Computed values

| formula | system | functional | shortest bond length between an H atom of the adsorbate and an Co atom of the surface [angstrom] |
|---|---|---|---|
| atomic H adsorbed on Co(0001), with a full layer of H in fcc hollows | coverage 1.19 per nm² | rev-vdW-DF2 | 1.73 |